Compound; Symmetry; Case; Theory; Remark; Result
In2Ga3N5; R3m; neutral Li interstitial, 30-atom cell, from the pure elements; PBE; doubtful: it includes the strain energy of another functional's geometry; formation energy E_f 0.63 eV
Ga4P2AsSb; R3m; (11-20) surface, 8.1 Å film; PBE; -; surface energy 0.49 J m⁻²
TiNbO4; I-4m2; (100) surface, 7.8 Å film; BLYP; -; DOS within ~0.2 eV of EF 0.179 states/eV per atom
B6P; R-3m; Si substituting for B (next to 5 B and 1 P), 1 in 24; vdW-DF; doubtful: it includes the strain energy of another functional's geometry; energy of substitution 3.87 eV
NiIr; P4/mmm, No. 123; -; PBE; -; DOS within ~0.4 eV of EF 1.406 states/eV per atom
CoFe3; P4/mmm; (110) surface, 5.9 Å film; PBEsol; -; "DOS within ~0.2 eV of EF 0.862 states/eV per atom; degree of spin polarisation around EF -48.37 %; maximum local spin moment 2.678 μ_B"
rutile SnO2; -; indium substituting for tin, substitution level 1/8; PBEsol; doubtful: it includes the strain energy of another functional's geometry; energy of substitution 2.45 eV
Fe2Co3Ni3; Pmmm, No. 47; -; LDA; -; "DOS within ~0.4 eV of EF 1.006 states/eV per atom; degree of spin polarisation around EF -23.04 %; maximum local spin moment 2.475 μ_B"